Computed values

rhombohedral NiCu$_{4}$Al$_{2}$ in R3m, (0001) in-plane biaxial strain of +2.25% by DFT-PBE → out-of-plane strain ε$_{⊥}$ for the (0001) orientation -1.495 %
Ru3Co2Ga5 in R-3m, -1.5% biaxial strain in the (0001) plane by DFT-PBE → out-of-plane strain ε$_{⊥}$ for the (0001) orientation 1.461 %
2H-WSe$_{2}$, (0001) in-plane biaxial strain of -2% by PBE+D3(BJ) → out-of-plane strain ε$_{⊥}$ for the (0001) orientation 0.801 %
hexagonal MoReS$_{2}$Se$_{2}$ in P-6m2, (0001) in-plane biaxial strain of -0.5% by r²SCAN+D3(BJ) → out-of-plane strain ε$_{⊥}$ for the (0001) orientation 0.399 %
hexagonal Mg$_{2}$Ag$_{3}$In$_{3}$ in P-6m2, (0001) in-plane biaxial strain of +1.2% by DFT-PBE → out-of-plane strain ε$_{⊥}$ for the (0001) orientation -1.000 %
rhombohedral Zn$_{2}$GeHfO$_{6}$ in R3, (0001) in-plane biaxial strain of +1.6% by DFT-PBEsol → out-of-plane strain ε$_{⊥}$ for the (0001) orientation -1.394 %
trigonal In$_{3}$AlGa$_{2}$P$_{3}$As$_{3}$ in P31m, (0001) in-plane biaxial strain of -1% by DFT-PBE → out-of-plane strain ε$_{⊥}$ for the (0001) orientation 0.451 %
trigonal Ge$_{2}$As$_{2}$Te$_{5}$ in P-3m1, (0001) in-plane biaxial strain of -1% by rev-vdW-DF2 → out-of-plane strain ε$_{⊥}$ for the (0001) orientation 1.218 %
Au4Li in R-3m, -1% biaxial strain in the (0001) plane by DFT-PBE → out-of-plane strain ε$_{⊥}$ for the (0001) orientation 1.590 %
trigonal CaSnPbCl$_{6}$ in P312, (0001) in-plane biaxial strain of -1.2% by DFT-PBEsol → out-of-plane strain ε$_{⊥}$ for the (0001) orientation 1.974 %
Pt2Si3 in P63/mmc, -1.6% biaxial strain in the (0001) plane by DFT-PBE → out-of-plane strain ε$_{⊥}$ for the (0001) orientation 0.971 %
CdHgZn2S4 in P3m1, -3% biaxial strain in the (0001) plane by DFT-PBE → out-of-plane strain ε$_{⊥}$ for the (0001) orientation 2.098 %
trigonal InScNP in P3m1, (0001) in-plane biaxial strain of +0.75% by DFT-PBE → out-of-plane strain ε$_{⊥}$ for the (0001) orientation -0.624 %
rhombohedral InGa$_{3}$O$_{6}$ in R3, (0001) in-plane biaxial strain of +1% by DFT-PBEsol → out-of-plane strain ε$_{⊥}$ for the (0001) orientation -0.794 %
rhombohedral Li$_{2}$IrReO$_{6}$ in R3, (0001) in-plane biaxial strain of +2% by DFT-PBEsol → out-of-plane strain ε$_{⊥}$ for the (0001) orientation -2.289 %
rhombohedral Bi$_{4}$S$_{3}$Te$_{3}$ in R3m, (0001) in-plane biaxial strain of +1% by PBE+D3(BJ) → out-of-plane strain ε$_{⊥}$ for the (0001) orientation -1.135 %
trigonal Sn$_{4}$Ge$_{2}$SeTe$_{5}$ in P3m1, (0001) in-plane biaxial strain of +1.5% by DFT-PBE → out-of-plane strain ε$_{⊥}$ for the (0001) orientation -1.616 %
rhombohedral CdHgSSe in R3m, (0001) in-plane biaxial strain of -1.5% by DFT-PBEsol → out-of-plane strain ε$_{⊥}$ for the (0001) orientation 1.375 %
cadmoselite (CdSe), (0001) in-plane biaxial strain of +0.75% by DFT-PBEsol → out-of-plane strain ε$_{⊥}$ for the (0001) orientation -0.683 %
hexagonal HfMoN$_{2}$ in P-6m2, (0001) in-plane biaxial strain of -4.5% by DFT-PBE → out-of-plane strain ε$_{⊥}$ for the (0001) orientation 2.839 %
SnGeSe2 in R-3m, +2.4% biaxial strain in the (0001) plane by DFT-PBE → out-of-plane strain ε$_{⊥}$ for the (0001) orientation -2.181 %
rhombohedral Hf$_{3}$ZrMoWN$_{6}$ in R3, (0001) in-plane biaxial strain of +2.4% by DFT-r2SCAN → out-of-plane strain ε$_{⊥}$ for the (0001) orientation -1.520 %
rhombohedral perovskite BiAlO$_{3}$, (0001) in-plane biaxial strain of -2% by DFT-PBEsol → out-of-plane strain ε$_{⊥}$ for the (0001) orientation 0.979 %
Al2NP in R3m, +0.75% biaxial strain in the (0001) plane by DFT-PBE → out-of-plane strain ε$_{⊥}$ for the (0001) orientation -0.308 %
rhombohedral IrCo in R-3m, (0001) in-plane biaxial strain of -0.75% by DFT-PBE (remark: not the ground state) → out-of-plane strain ε$_{⊥}$ for the (0001) orientation 0.373 %
trigonal Au$_{3}$Cu$_{5}$Sb$_{8}$ in P-3m1, (0001) in-plane biaxial strain of -1% by DFT-r2SCAN → out-of-plane strain ε$_{⊥}$ for the (0001) orientation 1.027 %
trigonal YGaN$_{2}$ in P3m1, (0001) in-plane biaxial strain of +1.2% by DFT-PBEsol → out-of-plane strain ε$_{⊥}$ for the (0001) orientation -1.464 %
trigonal In$_{2}$SSe$_{2}$ in P-3m1, (0001) in-plane biaxial strain of -2% by r²SCAN+D3(BJ) → out-of-plane strain ε$_{⊥}$ for the (0001) orientation 1.441 %
trigonal CdAl$_{2}$HfO$_{6}$ in P-3m1, (0001) in-plane biaxial strain of +3% by DFT-PBE → out-of-plane strain ε$_{⊥}$ for the (0001) orientation -2.689 %
CrTiNbN3 in P3m1, -3% biaxial strain in the (0001) plane by DFT-PBEsol → out-of-plane strain ε$_{⊥}$ for the (0001) orientation 3.079 %
hexagonal TaWS$_{4}$ in P-6m2, (0001) in-plane biaxial strain of +1% by PBE+D3(BJ) → out-of-plane strain ε$_{⊥}$ for the (0001) orientation -0.217 %
trigonal Al$_{6}$N$_{5}$P in P3m1, (0001) in-plane biaxial strain of +2% by DFT-PBEsol → out-of-plane strain ε$_{⊥}$ for the (0001) orientation -1.431 %